First-principles data

1. baddeleyite-type hafnium oxide, Co-for-Hf substitution (Co_{Hf}), M_tot = 5 μ_B at q = 0, M_tot = 4 μ_B at q = -1: DFT-HSE06 (remark: the same atoms are lower as another defect; such energies were too low in their lab check) vertical emission energy if radiative (electron capture at charge 0) 3.60 eV